MACE-MPA-0 (machine-learned potential) gives Pd₄GeSi [C2/m, #12] (biaxially strained by -2.4% in the (001) plane) (remark: doubtful) a volume of 16.0 Å³/atom.